Simulation summary

We ran r2SCAN on LiZrSe2 (lithium zirconium selenide) (space group I4_1/amd) and found that its optical transmission window width above the lowest-energy plasmon is 0.00 eV, its width of the hyperbolic energy window is 0.78 eV, its CIE 1976 a,b chroma is 9, its lightness in CIE L*a*b* colour space is 51, its a* is 2 and its CIE b* is -9.
When SrY5P2S4 (space group P-3m1) is calculated with r2SCAN, the optical transmission window width above the lowest-energy plasmon is 0.46 eV, the width of the hyperbolic energy window is 0.10 eV, the CIE 1976 a,b chroma is 32, the lightness in CIE L*a*b* colour space is 34, the a* is 22 and the CIE b* is -24.
When RbO2 (rubidium oxide) (space group I4/mmm) is calculated with r2SCAN+rVV10, the optical transmission window width above the lowest-energy plasmon is 4.21 eV, the CIE 1976 a,b chroma is 1, the lightness in CIE L*a*b* colour space is 25, the a* is -1, the CIE b* is 0.0 and the smallest principal value of ħω_p is 0.13 eV.
When Sr7Bi2F10 (strontium bismuth fluoride) (space group I4/mmm) is calculated with r2SCAN, the optical transmission window width above the lowest-energy plasmon is 1.74 eV, the width of the hyperbolic energy window is 1.93 eV, the CIE 1976 a,b chroma is 69, the lightness in CIE L*a*b* colour space is 66, the a* is 25 and the CIE b* is 65.
When Ba6Bi7O21 (barium bismuth oxide) (space group R-3) is calculated with r2SCAN, the optical transmission window width above the lowest-energy plasmon is 0.53 eV, the width of the hyperbolic energy window is 0.00 eV, the CIE 1976 a,b chroma is 19, the lightness in CIE L*a*b* colour space is 33, the a* is -10 and the CIE b* is -16.
When Mg2PdAgGeSb (space group Pmm2) is calculated with r2SCAN+rVV10, the optical transmission window width above the lowest-energy plasmon is 0.00 eV, the width of the hyperbolic energy window is 0.00 eV, the CIE 1976 a,b chroma is 47, the lightness in CIE L*a*b* colour space is 55, the a* is 45 and the CIE b* is -16.